Computed values

Compound & Symmetry & Method & ΔH$_{f}$ [eV per atom] \\
\hline
Hg$_{27}$AsS$_{26}$ & F$\bar{4}$3m, No. 216 & HSEsol & -0.23 \\